DFT results

[transition-state theory on PBEsol with r2SCAN+rVV10's prefactor] single Pd adatom on the Re(0001) surface (remark: the same calculation in r2SCAN+rVV10 missed its lab check on barriers): per-path rate constant for hopping in the lowest-barrier direction at 25 °C = 980000 s⁻¹, per-path rate constant for hopping in the lowest-barrier direction at 100 °C = 1.9e+07 s⁻¹, per-path rate constant for hopping in the lowest-barrier direction at 250 °C = 5.7e+08 s⁻¹, per-path rate constant for hopping in the lowest-barrier direction at 400 °C = 3.8e+09 s⁻¹
[r2SCAN on HSE06 geometries] cubic In2O3, substitutional Os impurity at the In site (Os_In), charge +3, spin 1, on the In site with 6 O at a mean 2.19 Å, about C2 symmetry, nucleus: In with 6 O at 2.13 to 2.41 Å, 3.43 Å from the atom with the most spin, mean of 2 alike (remark: the isotropic part lacks core polarization): indium-115 isotropic HFC constant = 56.4 MHz, axial component of the ¹¹⁵In hyperfine tensor, (A∥ − a_iso)/2 = 1.96 MHz
[TASK] S_O defect near the amorphous HfO2/1L WS2 interface, d = 6.0 Å from interface 1 into a-HfO2, local coordination 3 × Hf (remark: one site in one model; the same calculation in HSE06 missed its lab check): trap level E_t(+2/0) measured from E_V of the WS2 monolayer = 0.36 eV
[r2SCAN+rVV10] α-cristobalite SiO2(101) with 4.9 single silanols per nm², surface O atom (bonded to Si, and to Sb of the adsorbate; 0.3 Å below the adsorbate-free surface's top heavy atom) beside the adsorbed product of the step O-H* + Sb(OEt)3 → O-Sb(OEt)2* + EtOH, coverage 0.61 per nm² (remark: the product may have lower forms): O-Si bond distance = 1.60 Å, O–Sb bond length to the adsorbate = 1.95 Å